Q: What does optB88-vdW//r2SCAN+rVV10 give for the reaction Mo(CO)6 → Mo(CO)5* + CO* at a full inhibitor layer of trichloro(propyl)silane (bound by Si(nPr)Cl3 → SiC3H7* + 3 Cl*; 1.3 per nm²) on bare tungsten(110) (cell footprint 1.48 nm²) (remark: not checked against measurements; the inhibitors move aside, over an unknown barrier)?
A: The reaction energy (from the separated reactants to the adsorbed products) is -2.88 eV.

Q: What does B2GP-PLYP-D3(BJ)//ωB97X-D3(BJ) give for Cl⁺ fragment ion production via e⁻ + AlCl3(OH2) → AlCl2(OH2) + Cl⁺ + 2e⁻ in the gas phase (remark: not checked against measurements)?
A: The thermochemical threshold energy at 0 K is 18.09 eV.

Task: estimate the rev-vdW-DF2 result for CHCHCHCHCC on Mo/N-terminated β-Mo2N(001).
Answer: shortest bond from adsorbate C to surface Mo 2.10 Å and longest C-C bond length within the adsorbate 1.45 Å

Task: estimate the r2SCAN on r2SCAN+rVV10 geometries result for a C atom (bonded to 3 H and C; one of 3 alike) of gaseous triethylindium (InEt3) (molecule in isolation).
Answer: Bader charge of C (ground state) 0.05 e and Bader charge of C (with the core hole, counting its charge) -1.09 e

Task: estimate the RPBE//rev-vdW-DF2 result for SiBr3* → SiBr2* + Br* on the Si-terminated C54-TiSi2(111) surface.
Answer: activation barrier from the adsorbed reactant 0.05 eV

Q: What does optB88-vdW//rev-vdW-DF2 give for surface decomposition of CH3CH* to CH2CH* + H* on the Si termination of Mo5Si3(110) (remark: the same calculation in rev-vdW-DF2 missed its lab check)?
A: The activation barrier from the adsorbed reactant is 0.97 eV.

Task: estimate the DD-RSH-CAM result for titanium replacing zirconium (Ti_Zr) in zirconium(IV) oxide in Pca2_1, No. 29 (remark: this method missed its lab check on levels).
Answer: zero phonon line (hole capture at charge -1) 4.14 eV, relaxation energy (hole capture at charge -1) 1.29 eV, mean phonon energy (hole capture at charge -1) 69 meV, lower bound on the Huang Rhys factor (hole capture at charge -1) 18.8, classical barrier to nonradiative capture (hole capture at charge -1) 1.57 eV and emission peak if radiative (hole capture at charge -1) 2.85 eV

Task: estimate the r²SCAN result for a V_O filled by one H in amorphous In-Zn-O, In:Zn = 1:5 (q = 0, H–Zn = 1.71 and 1.73 Å, nearest O at 2.61 Å from H) (remark: a learned potential made the glass).
Answer: Bader charge of H -0.44 e

Task: estimate the PBEsol (partly with r2SCAN force constants) + T-matrix and Boltzmann transport result for Sr on Si's site in 4H-SiC in P63mc (4H polytype, quasi-cubic (k) Si site, charge -2, no free-carrier scattering, 1e20 defects/cm³, averaged over directions) (remark: the same calculation in r2SCAN missed its lab check on dopants that give free carriers; the defect's scattering is probably a little low; may not be converged in the phonon mesh; from a small supercell, whose images affect the defect strongly).
Answer: lattice thermal conductivity at 200 K 190 W/(m K), lattice thermal conductivity at 400 K 107 W/(m K) and lattice thermal conductivity at 600 K 79.0 W/(m K)

Task: estimate the GGA-PBEsol result for vanadium replacing hafnium in monoclinic hafnium(IV) oxide (charge state +1).
Answer: distance from V to O (the nearest O) 1.77 Å, stretching force constant between V and O (the nearest O) 13.8 eV/Å², distance from V to O (the 2nd nearest O) 1.81 Å, stretching force constant between V and O (the 2nd nearest O) 8.8 eV/Å², distance from V to O (the 3rd nearest O) 1.96 Å and stretching force constant between V and O (the 3rd nearest O) 3.2 eV/Å²

Task: estimate the r2SCAN+rVV10 result for the reaction O-[C10H23Si]* + MoCl5 → O-MoCl4* + [C10H23Si]Cl at a full inhibitor layer of (dimethylamino)dimethyl(octyl)silane (bound by SiMe2(nOct)(NMe2) + H* → SiC10H23* + C2H7N; 2.7 per nm²) on amorphous Al2O3 with 7.2 OH per 100 Å² of surface (cell footprint 1.11 nm²) (remark: an unconfirmed saddle; energies may be too low, as the slab itself rearranged; one patch of a glass that a learned potential made; the slab has a lower form).
Answer: Bader charge of the reacting Mo atom at the transition state 2.20 e

Q: What does scalar-relativistic Hartree-Fock give for an isolated pair of neutral Au and Tl atoms (lowest electronic state found, relative to the separate atoms) (remark: not checked against measurements)?
A: The interaction energy (1 Å apart) is 395.7 eV and the interaction energy (1.1 Å apart) is 256.6 eV.